Formula	Case	Functional	Remark	Initial-state O 1s binding-energy shift (relative to its element's mean in the defect-free film) [eV]	Initial-state O 1s binding-energy shift (relative to the same atom without the defect) [eV]
amorphous Ga<sub>2</sub>O<sub>3</sub> (a-Ga<sub>2</sub>O<sub>3</sub>)	O atom (bonded to 3 Ga; 3.77 Å from the defect) at an O vacancy holding one H (charge +1; as H on metal; the missing O was bonded to 3 Ga; nearest metals Ga at 1.7 Å, Ga at 1.9 Å, Ga at 2.8 Å, Ga at 2.9 Å and Ga at 3.2 Å)	r2SCAN	not checked against measurements; a learned potential made the glass; without the cell's charged background, about 0.2 eV higher per unit of positive charge; with the core hole its sign may differ	-0.07	0.05
amorphous phase of In-Ga-Zn-O with 3:2:1 cation stoichiometry	O atom (bonded to 2 In and 2 Ga; 3.93 Å from the defect) at an O vacancy holding one H (charge -1; as H on metal; the missing O was bonded to 3 In; nearest metals In at 1.9 Å, In at 2.0 Å, In at 2.4 Å, In at 3.0 Å and Ga at 3.5 Å)	r2SCAN	not checked against measurements; a learned potential made the glass; metals trap two of the electrons, and in HSE06 such forms are almost never as stable as charge +1; without the cell's charged background, about 0.2 eV higher per unit of positive charge; with the core hole its sign may differ	0.32	0.03
a-Ga-Zn-O (cation ratio Ga:Zn = 5:1)	O atom (bonded to 3 Ga; 3.38 Å from the defect) at an O vacancy (charge +2; the missing O was bonded to 3 Ga; nearest metals Ga at 1.9 Å, Ga at 2.8 Å, Ga at 2.9 Å, Ga at 3.1 Å and Ga at 3.6 Å)	r2SCAN	not checked against measurements; a learned potential made the glass; includes a lasting rearrangement of the glass; without the cell's charged background, about 0.2 eV higher per unit of positive charge; with the core hole its sign may differ	0.14	0.13
amorphous phase of In-Ga-Zn-O with 4:1:1 cation stoichiometry	O atom (bonded to 2 In and 2 Ga; 2.61 Å from the defect) at an O vacancy (charge 0; the missing O was bonded to 3 In; nearest metals In at 1.7 Å, In at 2.1 Å, In at 2.5 Å, In at 3.1 Å and In at 3.1 Å)	r2SCAN	not checked against measurements; a learned potential made the glass; it may ionize in a larger cell; with the core hole its sign may differ	0.21	0.37
a-In-Ga-O (cation ratio In:Ga = 1:1)	O atom (bonded to 2 In and 1 Ga; 3.37 Å from the defect) at an O vacancy holding one H (charge -1; as H on metal; the missing O was bonded to 2 In and 1 Ga; nearest metals Ga at 1.5 Å, In at 1.8 Å, In at 2.3 Å, Ga at 3.0 Å and Ga at 3.3 Å)	r2SCAN	not checked against measurements; a learned potential made the glass; it may ionize in a larger cell; metals trap two of the electrons, and in HSE06 such forms are almost never as stable as charge +1; without the cell's charged background, about 0.2 eV higher per unit of positive charge; with the core hole its sign may differ	-0.52	-0.22
amorphous In<sub>2</sub>O<sub>3</sub> (a-In<sub>2</sub>O<sub>3</sub>)	O atom (bonded to 4 In; 2.66 Å from the defect) at an O vacancy holding two H (charge +2; as one H on metal and a hydroxyl; the missing O was bonded to 4 In; nearest metals In at 2.1 Å, In at 2.1 Å, In at 2.4 Å, In at 2.6 Å and In at 3.5 Å)	r2SCAN	not checked against measurements; a learned potential made the glass; without the cell's charged background, about 0.2 eV higher per unit of positive charge; with the core hole its sign may differ	0.72	0.36
amorphous In-Zn oxide (In:Zn = 1:3)	O atom (bonded to 4 Zn; 2.67 Å from the defect) at interstitial H (charge -1; as a hydroxyl; nearest metals Zn at 2.4 Å, Zn at 2.7 Å, Zn at 2.7 Å, In at 2.8 Å and In at 2.9 Å)	r2SCAN	not checked against measurements; a learned potential made the glass; it may ionize in a larger cell; metals trap two of the electrons, and in HSE06 such forms are almost never as stable as charge +1; includes a lasting rearrangement of the glass; without the cell's charged background, about 0.2 eV higher per unit of positive charge; with the core hole its sign may differ	0.18	-0.02
amorphous Ga-Zn oxide (Ga:Zn = 1:5)	O atom (bonded to 1 Ga and 2 Zn; 2.56 Å from the defect) at interstitial H (charge +1; as a hydroxyl; nearest metals Zn at 2.6 Å, Zn at 2.6 Å, Zn at 2.7 Å, Zn at 3.1 Å and Ga at 3.4 Å)	r2SCAN	not checked against measurements; a learned potential made the glass; includes a lasting rearrangement of the glass; without the cell's charged background, about 0.2 eV higher per unit of positive charge; with the core hole its sign may differ	-0.63	-0.13